Computed values

low-density a-InGaZnO4 model with ρ = 5.24 g·cm⁻³, Ga atom (bonded to 4 O; 3.57 Å from the defect) at an O vacancy holding two H (charge 0; as two H on metals; the missing O was bonded to 1 In, 1 Ga and 1 Zn; nearest metals Ga at 1.7 Å, Zn at 1.8 Å, In at 2.7 Å, Zn at 2.8 Å and In at 3.5 Å); LAK on r2SCAN geometries (remark: such values missed their lab check; a learned potential made the glass); quadrupole coupling C_Q of ⁷¹Ga 10.5 MHz